Simulation summary

the learned potential PET-OMATPES, at its own relaxed structure and not DFT's run on CuNiTe2 in P3m1, no. 156 finished: volume V after geometry optimisation with a machine-learned force field = 23.23 Å3/atom, formation energy from a machine learning potential at its own optimized geometries = -0.119 eV per atom, MLIP energy above competing phases (MLIP-relaxed structures) = 64 meV/atom
the learned potential PET-OMATPES, at its own relaxed structure and not DFT's run on Ni2Al in I4/mmm, no. 139 finished: volume V after geometry optimisation with a machine-learned force field = 11.22 Å3/atom, formation energy from a machine learning potential at its own optimized geometries = -0.435 eV per atom, MLIP energy above competing phases (MLIP-relaxed structures) = 77 meV/atom
the learned potential PET-MAD, at its own relaxed structure and not DFT's run on SrGeN2 in Pca2_1, no. 29 finished: volume V after geometry optimisation with a machine-learned force field = 14.86 Å3/atom, formation energy from a machine learning potential at its own optimized geometries = -0.715 eV per atom, MLIP energy above competing phases (MLIP-relaxed structures) = 28 meV/atom
the learned potential PET-MAD, at its own relaxed structure and not DFT's run on ZrSi2N4 in Pc, no. 7 finished: volume V after geometry optimisation with a machine-learned force field = 12.36 Å3/atom, formation energy from a machine learning potential at its own optimized geometries = -1.288 eV per atom, MLIP energy above competing phases (MLIP-relaxed structures) = 167 meV/atom
the learned potential PET-MAD, at its own relaxed structure and not DFT's run on Cu2TiSe3 in C2/m, no. 12 finished: volume V after geometry optimisation with a machine-learned force field = 19.79 Å3/atom, formation energy from a machine learning potential at its own optimized geometries = -0.691 eV per atom, MLIP energy above competing phases (MLIP-relaxed structures) = 82 meV/atom
the learned potential PET-MAD, at its own relaxed structure and not DFT's run on YB in Pnma, no. 62 finished: volume V after geometry optimisation with a machine-learned force field = 17.82 Å3/atom, formation energy from a machine learning potential at its own optimized geometries = -0.478 eV per atom, MLIP energy above competing phases (MLIP-relaxed structures) = 30 meV/atom
the learned potential PET-MAD, at its own relaxed structure and not DFT's run on Ca4Ga5As in Cm, no. 8 finished: volume V after geometry optimisation with a machine-learned force field = 22.65 Å3/atom, formation energy from a machine learning potential at its own optimized geometries = -0.718 eV per atom, MLIP energy above competing phases (MLIP-relaxed structures) = 76 meV/atom
the learned potential PET-MAD, at its own relaxed structure and not DFT's run on Sc2Se3 in R-3c, no. 167 finished: volume V after geometry optimisation with a machine-learned force field = 24.37 Å3/atom, formation energy from a machine learning potential at its own optimized geometries = -1.941 eV per atom, MLIP energy above competing phases (MLIP-relaxed structures) = 39 meV/atom